{"compound": "hexagonal La2O3", "space_group": "P-3m1", "system": "N on O's site, net spin 1 μB at charge +2 and 0 μB at charge +1", "method": "r2SCAN", "remark": "one charge is never the lowest (negative U); such energies were too low in their lab check", "classical (Franck-Condon) emission energy for radiative electron capture at charge +2 [eV]": 1.76, "vertical defect-to-conduction-band transition energy, initial charge +1 [eV]": 4.09}
{"compound": "ordered Hf₀.₅Zr₀.₅O₂", "space_group": "No. 7", "system": "vacancy–vacancy defect pair (V_O–V_Zr), on the O sublattice with 1 Hf and 2 Zr neighbours, average bond length 2.11 Å, total magnetization 0 μB for q = 0 and 1 μB for q = -1", "method": "r2SCAN", "remark": "one charge is never the lowest (negative U); such energies were too low in their lab check", "classical (Franck-Condon) emission energy for radiative electron capture at charge 0 [eV]": 0.22}
{"compound": "w-aluminum nitride", "system": "Os dopant on an Al site, total spin moment of 0 μB in the +1 charge state and 1 μB in the 0 charge state", "method": "DD-r²SCAN", "remark": "such values missed their lab check", "classical (Franck-Condon) emission energy for radiative electron capture at charge +1 [eV]": 2.23, "vertical defect-to-conduction-band transition energy, initial charge 0 [eV]": 3.86, "photon energy of vertical emission on hole capture at charge 0, if radiative [eV]": 2.79, "E_opt (vertical), hole photoionization to the valence band from charge +1 [eV]": 4.42}
{"compound": "β-silicon nitride", "system": "O–vacancy defect pair (O_N–V_N), at N sites with 3 Si neighbors (average 1.73 Å) and 3 Si neighbors (average 1.74 Å), spin moment 0 μB in the +2 charge state and 1 μB in the +1 charge state, with the +2 charge state in a metastable structure", "method": "HSE06", "remark": "one charge is never the lowest (negative U); the pair isn't bound at some charges; such energies were too low in their lab check", "classical (Franck-Condon) emission energy for radiative electron capture at charge +2 [eV]": 2.22, "vertical defect-to-conduction-band transition energy, initial charge +1 [eV]": 5.42, "photon energy of vertical emission on hole capture at charge +1, if radiative [eV]": 0.35, "E_opt (vertical), hole photoionization to the valence band from charge +2 [eV]": 3.54}